Computed values

amorphous In-Ga-Zn oxide (In:Ga:Zn = 3:2:1), O atom (bonded to 3 Ga; 3.60 Å from the defect) at interstitial H (charge -1; as a hydroxyl; nearest metals Ga at 2.6 Å, Ga at 2.6 Å, In at 2.6 Å, Ga at 2.6 Å and In at 2.7 Å); DFT-r2SCAN (remark: not checked against measurements; a learned potential made the glass; it may ionize in a larger cell; metals trap two of the electrons, and in HSE06 such forms are almost never as stable as charge +1; without the cell's charged background, about 0.2 eV higher per unit of positive charge; with the core hole its sign may differ); ΔE$_B$(O 1s, initial state) with respect to the pristine-film O average 0.70 eV; initial-state O 1s core-level binding energy shift relative to the same atom in the defect-free structure 0.02 eV
amorphous ternary oxide containing gallium and zinc in a mole ratio of 1 to 1, O atom (bonded to 1 Ga and 2 Zn; to 1 Ga and 3 Zn without the defect; 3.63 Å from the defect) at interstitial H (charge -1; as a hydroxyl; nearest metals Zn at 2.5 Å, Ga at 2.5 Å, Zn at 2.5 Å, Ga at 2.6 Å and Ga at 3.0 Å); DFT-r2SCAN (remark: not checked against measurements; a learned potential made the glass; metals trap two of the electrons; includes a lasting rearrangement of the glass; without the cell's charged background, about 0.2 eV higher per unit of positive charge; with the core hole its sign may differ); ΔE$_B$(O 1s, initial state) with respect to the pristine-film O average -0.54 eV; initial-state O 1s core-level binding energy shift relative to the same atom in the defect-free structure -0.78 eV
amorphous ternary oxide containing indium and gallium in a mole ratio of 1 to 2, O atom (bonded to 2 In and 1 Ga; 3.15 Å from the defect) at interstitial H (charge -1; as H on metal; nearest metals In at 1.8 Å, In at 2.0 Å, Ga at 2.7 Å, Ga at 2.9 Å and Ga at 3.0 Å); DFT-r2SCAN (remark: not checked against measurements; a learned potential made the glass; usually not the lowest form at this charge; without the cell's charged background, about 0.2 eV higher per unit of positive charge; with the core hole its sign may differ); ΔE$_B$(O 1s, initial state) with respect to the pristine-film O average -0.75 eV; initial-state O 1s core-level binding energy shift relative to the same atom in the defect-free structure -0.14 eV